Calculations on the transfer of one hydrogen atom from AlH(CH3)2* to the surface, leaving Al(CH3)2*, on IrAl(110) (Al/Ir-terminated, 2.9 preadsorbed PF3/nm²) (slab area 1.02 × 10⁻¹⁴ cm² per cell) with r²SCAN+rVV10//rev-vdW-DF2 (remark: this method puts whole depositions too far uphill; a bond is so stretched that an adsorbate may be little more than its pieces) yield an energy change of the surface reaction, each species adsorbed on its own of -0.27 eV. Calculations on an adsorbed W monomer on Mo(110) stretched biaxially by 1.5% with r²SCAN+rVV10 (remark: not checked against measurements) yield a hopping diffusion barrier E_hop along the lowest-barrier direction of 0.725 eV. With DFT (r2SCAN), we obtain for an O atom (bonded to 4 Zn; 3.87 Å from the defect) at interstitial H (charge +1; as a hydroxyl; nearest metals Zn at 2.3 Å, Zn at 2.3 Å, Zn at 2.4 Å, Zn at 2.6 Å and Zn at 2.9 Å) in a-GaZnO (Ga:Zn = 1:5) (remark: such values missed their lab check; a learned potential made the glass) a ¹⁷O C_Q of -1.82 MHz and a quadrupolar asymmetry of 0.75. Calculations on gaseous Te(iPr) (name: isopropyltellurium) with binary-encounter-Bethe (BEB) theory on Hartree-Fock orbitals with an ωB97M-V threshold (remark: this method missed its lab check; a structure keeps a stray imaginary mode) yield a maximum total electron ionization cross section σ_max of 13.4 Å². Calculations on the TiN/o-Hf0.5Zr0.5O2/TiN stack in short circuit ((001)-oriented Pca2_1 film, Ti-terminated (111) electrodes) (8 cation layers thick, ordered alloy, rock-salt TiN strained to match the film, abrupt interfaces, single domain, polarization referenced to cubic fluorite, 1/2 extra H per outermost cation at the top interface, polarization pointing away from that interface) with PBEsol with a finer k-mesh on r²SCAN+rVV10 geometries (remark: the same calculation in HSE06 missed its lab check; the film became distorted at an interface) yield an electron barrier Φe at the interface with negative bound polarization charge of 0.86 eV, an n-type SBH (polarization into the interface) of 0.33 eV, a hole Schottky barrier height with polarization pointing away from the interface of 3.16 eV and a hole barrier Φh at the interface with positive bound polarization charge of 3.68 eV. With ωB97M-V/SMD//B3LYP-D4, we obtain for the second transition state in the aqueous cleavage of the Si-O bond of Si(OH)3-OGe(OH)3 (a cluster model of SiGe's oxide) by HF with H3PO4 (3 further explicit waters, etchant at 1 mol/L, its parts already together, associative path; at this point: H transfer) a Wiberg bond index (WBI) for the Si-O bond to the departing group of 0.44, a partial charge on the central Si from IAO population analysis of 1.93 e and an IAO charge q(O) of the leaving atom of -0.86 e. With rev-vdW-DF2//r²SCAN+rVV10, we obtain for the reaction GaCH3(g) → GaCH3* (adsorption of a growth species) on bare A face of InP(111) reconstructed with 2×2 periodicity (slab model with a 1.80 nm² lateral cell) (remark: not checked against measurements) an adsorption energy E_ads (negative if bound) of -1.96 eV. Calculations on an O atom (neighbours Ga at 1.88 Å (which has 4 O), Ga at 1.96 Å (5 O), Ga at 2.03 Å (5 O), In at 2.33 Å (6 O)) in a-InGaO (In:Ga = 1:2) (sample 3, generated by quenching, no defect introduced, smeared by 1 eV, energy axis anchored to the peak position measured for ZnO) with r²SCAN with a full core hole (remark: not checked against measurements; a learned potential made the glass) yield an O K-edge XANES peak height (absolute cross section, peak 1 of 3) of 1.82 Mb, a maximum cross-section σ_max of O K-edge absorption peak 2 of 3 of 0.80 Mb and a σ_peak (O K-edge XAS, peak 3 of 3) of 0.46 Mb. Calculations on Al_Zn-doped MgZnO2 (Pmc21) at 6.25% site fraction, 1.3×10²¹ Al/cm³ (non-SOC calculation, ordered alloy host at its undoped r2SCAN lattice constants, periodic neutral impurity array) with HSE06 on r²SCAN geometries (remark: this method missed its lab check) yield a computed dopant-induced band-gap change ΔEg between host-derived band edges of -0.156 eV. Calculations on an As vacancy near the Al2O3/In0.5Ga0.5As(001) interface with As termination (9.7 Å into the In0.5Ga0.5As from interface 1, the upper As-terminated (001) face of In0.5Ga0.5As against Al2O3, site bonded to 2 Ga + 2 In) with hybrid DFT (HSE06) (remark: one site in one model; shallow levels aren't counted) yield a sole stable charge state within the In0.5Ga0.5As band gap of 1 e. With G0W0@ωB97X-D3(BJ)//ωB97X-D3(BJ), we obtain for gaseous AlCpCl (name: chloro(cyclopentadienyl)aluminium) (remark: not checked against measurements) a binding energy of occupied level 1 counted down from the HOMO, degenerate levels counted once of 7.3 eV, a binding energy of occupied level 2 counted down from the HOMO, degenerate levels counted once of 9.5 eV, a binding energy of occupied level 3 counted down from the HOMO, degenerate levels counted once of 9.8 eV, a binding energy of occupied level 4 counted down from the HOMO, degenerate levels counted once of 11.4 eV, a binding energy of occupied level 5 counted down from the HOMO, degenerate levels counted once of 12.6 eV and a binding energy of occupied level 6 counted down from the HOMO, degenerate levels counted once of 13.0 eV. With optB88-vdW//rev-vdW-DF2, we obtain for Hf(NH2)Br3* + H* → Hf(NH2)Br2* + HBr* on HfN(100) (Hf/N termination) (remark: the same calculation in rev-vdW-DF2 missed its lab check; a lower path, on which other bonds change too, may exist; freeing the products takes more than this barrier; a reactant or product has no intact minimum) an activation energy Ea (reference: reactants adsorbed separately) of 3.29 eV. With r²SCAN ΔSCF on r²SCAN+rVV10 geometries, we obtain for a surface O atom (bonded to 2 In, and to Hf of the adsorbate; 0.4 Å below the adsorbate-free surface's top heavy atom) beside reacted Hf(NMe2)4 (turned into C8H25HfN4 (with H from the slab, on In and O)) on hydroxylated cubic bixbyite In2O3(111) (3.4 bridging OH/nm²) (at a coverage of 0.56/nm²) (remark: its lab check passed, but had no case like this; other products may be lower) an O 1s BE (vs. E_vac of the adsorbate-free surface, one-point calibration to experiment) of 533.81 eV, an oxygen 1s core-electron binding energy shift (ΔCEBE) from the same level in the substrate of -0.06 eV, an initial-state O 1s chemical shift referenced to the substrate signal of 0.13 eV and a ΔBE_final(O 1s) vs. substrate peak of -0.19 eV. Calculations on diffusion of the interstitial C along the coincidence interface of NiAl(110) with Ta-terminated WC-type TaN(0001) (13:20 surface unit cells, twist angle 16.1°, in-plane strain in TaN of 1.5% and -0.6%) with DFT (PBEsol) (remark: the same calculation in r2SCAN missed its lab check; an idealized interface) yield a point-defect segregation energy from bulk NiAl (negative if exothermic) of -2.98 eV. Calculations on Fe on Zr's site in monoclinic ZrO2 [P21/c] (net spin 6 μB at charge +2 and 5 μB at charge +1) with HISS + one-dimensional multiphonon theory with HSE06 coupling (remark: the host also self-traps holes; such values missed their lab check badly, and real capture can be far faster) yield a direct MPE hole capture cross section at 300 K (initial charge +1) of 1.1e-17 cm². Calculations on hexafluoroacetylacetone (enol) adsorbed on bare β-Si3N4(0001) (coverage 0.67 per nm², reacted: split into C5HO2F6 (on N and Si) and H (on N), 1 O-H bond opened) with HSE06-D3//r²SCAN+rVV10 (remark: not checked against measurements; the surface is metastable, as it has a lower form; other products may be lower) yield an E_ads for reactive adsorption from the gas phase (negative if exothermic) of -8.32 eV. Calculations on the Hf-Y pair (HfAl–YAl) in w-AlN (q = -1, S = 1, approx. Cs point group) with hybrid DFT (HSE06) yield a sum of Al atomic spin populations of 0.44 electrons, a sum of Hf atomic spin populations of 0.66 electrons, a sum of N atomic spin populations of 0.54 electrons and a sum of Y atomic spin populations of 0.36 electrons. Calculations on the Ge-vacancy pair (GeLa–VLa) in A-La2O3 (charge -1, spin 1/2, about C1 symmetry, nucleus: O with 1 Ge at 1.76 Å and 3 La at 2.56 to 2.95 Å, 2.66 Å from the atom with the most spin) with hybrid DFT (HSE06) (remark: this charge is never the stable one) yield an a_iso(¹⁷O) of -17.9 MHz, a uniaxial hyperfine constant b of the oxygen-17 nucleus (A∥ = a + 2b) of -14.0 MHz, a ¹⁷O quadrupole coupling constant of -5.70 MHz, a η_EFG of 0.39, a Voronoi spin population of the atom of 0.080 electrons and a s-orbital spin population in the atom's PAW sphere of 0.003 electrons. Calculations on the S-Ti pair (SO–TiHf) in monoclinic HfO2 [P21/c] (+1 charge state, spin-1/2, at the O site with 3 Hf neighbors at an average distance of 2.08 Å, near-C1 symmetry) with DD-PBE0 on HSE06 geometries (remark: this charge is never the stable one) yield a sum of Hf atomic spin populations of 0.03 electrons, a sum of O atomic spin populations of 0.46 electrons, a sum of S atomic spin populations of 0.50 electrons and a sum of Ti atomic spin populations of 0.01 electrons. With B2GP-PLYP-D3(BJ)//ωB97X-D3(BJ), we obtain for the gas-phase dissociative electron attachment e⁻ + PtCpMe3 → PtMe3 + Cp⁻ (remark: not checked against measurements) a thermochemical onset at 0 K of 1.64 eV. With r²SCAN+rVV10, we obtain for the etch step *Sn + *OH + HBr(g) → *Sn-Br + H2O(g) (HBr turning OH into H2O) on hydroxylated rutile SnO2(110), with 4.7 terminal OH and 4.7 bridging OH per nm² (simulation box with 1.29 nm² in-plane area) (remark: sensitive to the slab's thickness) a zero-point energy correction to the adsorption energy prior to reaction of 0.04 eV and a vibrational zero-point energy of the separated products relative to that of the separated reactants of 0.05 eV. With LAK ΔSCF on r²SCAN geometries, we obtain for an O atom (neighbours Zn at 1.86 Å (which has 4 O), Ga at 1.89 Å (5 O), Ga at 1.92 Å (5 O)) in a-GaZnO (Ga:Zn = 2:1) (pristine, quenched model 5) (remark: not checked against measurements; a learned potential made the glass) an O 1s core-level shift (CLS) from the mean O binding energy in the pristine film of -0.30 eV. With rev-vdW-DF2, we obtain for an adlayer of EtCp on Al-terminated NiAl(100) (slab area 1.0 × 10⁻¹⁴ cm² per cell) a work function at an adsorbate density of 4.0 nm⁻² of 3.68 eV and an adsorbate Bader charge, averaged over the adlayer, at 4.0 adsorbates/nm² of -1.39 e. With RPBE//r²SCAN+rVV10, we obtain for the etch step (*Ge)GeF3 + HF(g) → *GeH + GeF4(g) (HF breaking the last Ge-Ge back bond; once the site has reacted with 2 F2) on dimerized Ge(100)-(2×1) with one terminal Ge-F bond per dimer atom (simulation box with 1.28 nm² in-plane area) (remark: not checked against measurements; may include the relief of strain in an etched pit; other bonds change too) an E(separated products) − E(separated reactants) of -0.52 eV, a final-state energy relative to the separated reactants (products still adsorbed) of -0.14 eV and a desorption energy of the gas-phase product of -0.38 eV.